First-principles data

r2SCAN predicts that an O atom (bonded to 2 Ga and 1 Zn; 3.06 Å from the defect) at interstitial H (charge -1; as a hydroxyl; nearest metals Zn at 2.4 Å, In at 2.7 Å, Zn at 2.8 Å, In at 2.9 Å and In at 2.9 Å) in low-density amorphous InGaZnO₄ (5.24 g/cm³) (remark: such values missed their lab check; a learned potential made the glass; it may ionize in a larger cell; metals trap two of the electrons, and in HSE06 such forms are almost never as stable as charge +1; the sign means little, as η is near 1) has a ¹⁷O NMR quadrupolar coupling parameter C_Q of 5.65 MHz and an EFG asymmetry parameter η of 0.90. LAK on r2SCAN geometries predicts that an O atom (bonded to 1 In, 1 Ga and 1 Zn; 2.60 Å from the defect) at interstitial H (charge -1; as a hydroxyl; nearest metals Zn at 2.4 Å, Ga at 2.5 Å, Zn at 2.6 Å, In at 2.8 Å and In at 3.0 Å) in amorphous indium gallium zinc oxide with an atomic ratio of In:Ga:Zn = 5:1:6 (remark: such values missed their lab check; a learned potential made the glass; it may ionize in a larger cell; metals trap two of the electrons, and in HSE06 such forms are almost never as stable as charge +1) has a ¹⁷O NMR quadrupolar coupling parameter C_Q of 3.38 MHz.